Calculations on the band of the umbrella of CH3 bonded to C (6 modes per cell) at the reacting site after the step O-H* + Hf(OiPr)4 → O-Hf(OiPr)3* + iPrOH on α-cristobalite SiO2(101) with 4.9 single silanols per nm² (1.6 nm² cell) with GGA-PBEsol (remark: not checked against measurements; another conformer than in r2SCAN+rVV10; the product may have lower forms; rough, from few k-points) yield an infrared intensity per cell, sum of the two in-plane polarizations of 140 km/mol.